1. bare W(110) slab, reaction Hf(NMe2)4 → C8H23HfN4* + H* (by C-H scission; Hf(NMe2)4 = tetrakis(dimethylamido)hafnium) at a full inhibitor layer of ethanol (bound by EtOH → C2H5O* + ½ H2; 6.7 per nm²), supercell area 1.48 nm², p_gas = 10 Pa: transition-state theory on rev-vdW-DF2//r2SCAN+rVV10 (remark: not checked against measurements; a product has no bond to the surface, and might desorb; an unconfirmed saddle; assumes that the H is carried off; its electronic state is in doubt; the inhibitors move aside, over an unknown barrier; with estimated vibrations) log₁₀ of the net reaction rate per surface site (s⁻¹) at 150 °C, side reactions ignored -26.3, log₁₀ of the net reaction rate per surface site (s⁻¹) at 250 °C, side reactions ignored -22.6, log₁₀ of the net reaction rate per surface site (s⁻¹) at 350 °C, side reactions ignored -20.0
2. gaseous InMe(NMe2), name: (dimethylamido)(methyl)indium: ωB97X-D3(BJ) ZPE 3.172 eV
3. reaction GeClI(g) + e⁻ → GeI⁺(g) + Cl(g) + 2e⁻: ωB97M-V//ωB97X-D3(BJ) (remark: not checked against measurements) thermochemical onset at 0 K 11.14 eV
4. near-interfacial V_O in an amorphous Al2O3/InGaZn4O7 bilayer, both layers amorphous, 0.2 Å into the amorphous Al2O3 from interface 1, total charge +2, reaction: H in the O vacancy + H on a nearby anion → the vacancy + H2: r2SCAN + harmonic transition-state theory (remark: one path at one site in one model; only H's modes are counted, with one too many at the saddle; no tunnelling; not checked against measurements) deuterium kinetic isotope effect (kH/kD) on the forward rate constant at 125 °C 2.2, deuterium kinetic isotope effect (kH/kD) on the forward rate constant at 400 °C 1.5, KIE (kH/kD) of the reverse reaction at 125 °C 1.3, KIE (kH/kD) of the reverse reaction at 400 °C 1.3
5. (552)/[1-10] symmetric tilt GB of β-Sn: r2SCAN (remark: r2SCAN puts another bulk phase lower; may depend on the cell's size; the boundary is a wide layer) nearest-neighbor Sn-Sn distance 2.93 angstrom
6. adsorbed acacH on Co(0001), Hacac: acetylacetone (enol): RPBE//rev-vdW-DF2 (remark: the same calculation in rev-vdW-DF2 missed its lab check) adsorption energy (negative values indicate binding) 0.82 eV, formation energy relative to CH4(g), H2O(g) and H2(g) 6.93 eV
7. amorphous Ta2O5 with 4.7 OH per nm², reaction Mo(CO)6 → Mo(CO)5* + CO, 1.27 nm² cell, gas at 10 Pa: transition-state theory on optB88-vdW//r2SCAN+rVV10 (remark: not checked against measurements; one patch of a glass that a learned potential made; the slab has a lower form) −kB d ln k_des/d(1/T) of the gaseous product at 250 °C 0.27 eV, common logarithm of k_des in s⁻¹ for the volatile product at 250 °C 11.6
8. corundum (Al2O3), F_i defect, lowest-energy state along the hop path: PBEsol (remark: not checked against measurements) minimum eigenvalue of the elastic dipole tensor P(q = -1), electron chemical potential at the VBM (positive for a defect that expands the host) 2.0 eV, intermediate principal double-force moment of the defect (elastic dipole, positive = expansive), charge -1, Fermi level at the top of the valence band 19.0 eV, largest principal elastic dipole component, q = -1, Fermi level referenced to and set at the VBM (positive sign for lattice dilation) 19.0 eV
9. the gas-phase ligand exchange MoO2Br2 + Al(CH3)3 → MoO2(CH3)Br + Al(CH3)2Br: ωB97X-D3(BJ) new Mo–C bond length in the first product 2.09 angstrom, Mayer bond order (MBO) of the newly formed Mo–C bond in the first product 1.07, Hirshfeld partial charge on the Mo atom of the first product 0.86 e, length of the new aluminum–bromine bond in the second reaction product 2.27 angstrom, Mayer bond index for the Al-Br bond formed in the second product 1.12, Hirshfeld charge on Al in the second product 0.55 e
10. free-standing ZrO2 slab (parent phase: polar orthorhombic Pca21, orientation: (111), cation layers: 2), spontaneous polarization along c, positive termination gains 1 F⁻ and negative termination has 1 O swapped for F, both per 46 Å²: r2SCAN+rVV10 (remark: not checked against measurements) average Bader charge on the cations of cation plane 1, counting from the surface with positive polarization charge 2.67 e, average Bader charge on the cations of cation plane 2, counting from the surface with positive polarization charge 2.66 e
11. vacancy-compensated Lu-doped ZrO2 (monoclinic, P21/c) with 6.25% Lu on cation sites and 1.56% vacancies on O sites, εxx = εyy = +2% referred to the polar phase's (111) plane, this phase's own lowest-energy orientation, one SQS realization, Zr30Lu2O63: r2SCAN+rVV10 density 6.219 g cm⁻³, ω_eff of the polar phonons 337 1/cm
12. surface reaction CH2CO(a) → CH2(a) + CO(a) over Ni-terminated Ni2Si(100) (δ phase, axes b < a < c): harmonic transition-state theory on optB88-vdW//rev-vdW-DF2 (remark: the same calculation in rev-vdW-DF2 missed its lab check on barriers) lg(k_fwd/s⁻¹) at 200 °C 11.6, lg(k_fwd/s⁻¹) at 300 °C 11.9, lg(k_fwd/s⁻¹) at 400 °C 12.0, log10 of the reverse reaction rate per site in s⁻¹ at unit coverages and 300 °C 5.7, log₁₀ of the surface reaction probability per collision from the gas phase at 300 °C 0.0
13. bare Ru(0001), reaction MoCp2H2 → C10H11Mo* + H* (by C-H scission; MoCp2H2 = bis(cyclopentadienyl)dihydridomolybdenum), 1.01 nm² cell: RPBE//r2SCAN+rVV10 (remark: not checked against measurements) ΔE_rxn (separated reactants → adsorbed products) -0.91 eV
14. Ru-doped Σ5 (001) twist grain boundary in fcc Rh, one solute per 0.72 nm² of boundary area: RPBE (remark: only its sign in r2SCAN was checked against measurements) Rice-Wang ΔW_sep per solute, most favorable free-surface site on either side of the fracture (< 0 embrittling) -0.04 eV
15. Ga2O3 (amorphous), Ga atom (bonded to 4 O; 3.47 Å from the defect) at an O vacancy (charge +2; the missing O was bonded to 2 Ga; nearest metals Ga at 2.4 Å, Ga at 2.7 Å, Ga at 3.0 Å, Ga at 3.3 Å and Ga at 3.5 Å): r2SCAN (remark: such values missed their lab check; a learned potential made the glass) ⁷¹Ga C_Q -12.7 MHz, asymmetry ηQ of the quadrupole coupling tensor 0.51
16. isolated neutral Ne–Cr atom pair, ΔE = E_pair − ΣE_atom, lowest electronic state identified: scalar-relativistic ωB97M-V (remark: not checked against measurements) pair potential V(r) at r = 0.4 Å 1014.2 eV, pair potential V(r) at r = 0.45 Å 713.4 eV, pair potential V(r) at r = 0.5 Å 510.3 eV, pair potential V(r) at r = 0.6 Å 277.9 eV, pair potential V(r) at r = 0.7 Å 165.0 eV, pair potential V(r) at r = 0.8 Å 105.8 eV